## Th2PTe in R-3m
r²SCAN+rVV10 results
G-modulus: 34 GPa
elastic modulus (E): 91 GPa

## tetragonal barium cyanamide
r2SCAN results
G-modulus: 30 GPa
elastic modulus (E): 77 GPa

## Mn4CoSiB2 in I4/mcm
r2SCAN results
G-modulus: 126 GPa
elastic modulus (E): 297 GPa

## MnMoTi2 in Fm-3m, #225
r2SCAN results
G-modulus: 64 GPa
elastic modulus (E): 166 GPa

## Hg3BiSe3SBr in P6_3mc, #186
r²SCAN+rVV10 results
G-modulus: 15 GPa
elastic modulus (E): 40 GPa

## V4Nb2O9 in P3c1, #158
r2SCAN results
G-modulus: 85 GPa
elastic modulus (E): 220 GPa

## Ir3Os7B10 in P-6m2, #187, NSP calculation
r2SCAN results
G-modulus: 178 GPa
elastic modulus (E): 458 GPa

## ferric phosphate (FePO4) in P-42c, #112
r²SCAN+U results
G-modulus: 18 GPa
elastic modulus (E): 48 GPa